1. Ge4RuP4 [P1]: PBEsol+DMFT largest lasting moment of a d shell in the paramagnet 0.052 μB, largest instantaneous moment of a d shell 1.356 μB
2. SrPb2Te3 [P-3m1, #164]: HSE12 elastic constant C13 30.25 GPa, elastic constant C33 61.12 GPa, elastic constant C44 36.13 GPa, Poisson's ratio (Hill average) 0.250, longitudinal speed of sound in a polycrystal 3.238 km/s, transverse speed of sound in a polycrystal 1.870 km/s
3. GeSiO4 [Fdd2], +1.5% uniaxial strain along [001]: vdW-DF-cx computed band gap 4.01 eV
4. Sr4As2ClBr [Imma, #74]: PET-MAD-S 1.6+D3(BJ) (machine-learned potential) shear modulus (Hill average) 23.76 GPa, Young's modulus (Hill average) 58.18 GPa, highest zone-centre vibration of the computed cell 184.1 cm⁻¹, energy relative to the P2/m order with 46% unlike pairs 44.67 meV/atom, Poisson's ratio (Hill average) 0.224, longitudinal speed of sound in a polycrystal 4.022 km/s
5. NiLiAs [F-43m]: RPA@r²SCAN (remark: doubtful: it includes the strain energy of another functional's geometry) energy of formation -0.37 eV/atom
6. Ba4Ca2SnGeTe8 [C2/m]: HSE06 hybrid DFT computed smallest direct gap 2.187 eV
7. Sr2HfNbSe6 [P4/mmm, #123]: HSE12s computed band gap 0.00 eV
8. Ti2NbAl9 [C2/m, #12], (001) in-plane biaxial strain of +1%: PET-MAD-S 1.6 (machine-learned potential) energy relative to the unstrained cell 2.152 meV/atom, mean in-plane stress, positive in tension 2.164 GPa